First-principles data

crystal & symmetry & system & functional & remark & result \\
\hline
AgCoF$_{4}$ & Cmmm & Ir-for-Co substitution, 1 in 4 & mTASK & not the ground state & net spin moment of the cell 12 μB; largest spin moment on one atom 3.247 μB \\
RhPdBi$_{4}$ & P4/mmm & (1 0 1) surface, 15.4 Å film & HSE12s & doubtful: it includes the strain energy of another functional's geometry & surface energy 0.60 J/m² \\
Zn2OS & I-42d & (110) surface, 7.0 Å film & PBEsol & - & electron affinity 4.26 eV \\
K2CuNbSe4 & Fddd & (100) surface, 4.3 Å film & HISS & doubtful: a missing or small moment may come from starting with too little spin, or none & calculated band gap 0.00 eV \\
HfPtAl & P-62c & neutral Hf vacancy, 36-atom cell & PBEsol & - & density of states within about 0.4 eV of the Fermi level 0.469 states/eV per atom \\
Y$_{3}$Pd$_{12}$Ag & P4/mmm & neutral missing Pd atom (site 1 of 5), 32-atom cell, from the pure elements & TM & doubtful: it includes the strain energy of another functional's geometry & defect formation energy 2.00 eV \\
tetragonal MgAuCu2 & I4/mmm, tetragonal & - & r2SCAN & - & lattice constant a 3.858 Å; lattice constant c 7.719 Å \\
SrCo$_{2}$Ga$_{2}$ & I4/mmm & (1 0 0) surface, 6.2 Å film & HSE06 & - & work function 3.44 eV \\
TaPd$_{6}$Te & P4/mmm & Pt-for-Pd substitution (next to 8 Pd and 4 Ta), 1 in 24 & SevenNet-l3i5 (machine-learned potential) & - & substitution energy -0.27 eV \\
ZrPtPdIn & F-43m & neutral Pt-on-In antisite, 32-atom cell & r2SCAN & - & mean outward shift of the defect site's first shell of neighbours 0.049 Å; largest shift of a host atom 0.263 Å \\
Zr$_{3}$Ir$_{2}$RhAl$_{3}$ & P-62m & (10-10) surface, 18.3 Å film & HSE06 & - & density of states within about 0.2 eV of the Fermi level 0.502 states/eV per atom \\
ZrAgAl & P-6m2 & - & SevenNet-0 (machine-learned potential) & doubtful: it relaxed to a cell whose proportions differ from the given one's by over 8% & elastic constant C44 37.18 GPa; Poisson's ratio (Hill average) 0.365; longitudinal speed of sound in a polycrystal 4.642 km/s; transverse speed of sound in a polycrystal 2.142 km/s; elastic Debye temperature 269.1 K \\